PBEsol run on Ta2MoMn (1 1 0) surface (P4/mmm), 4.4-Å-thick slab finished: net magnetic moment μ = 0.3 μB per atom
HSE06 run on LiTiSi2O6 clinopyroxene (C2/c) finished: net magnetic moment μ = 0.1 μB per atom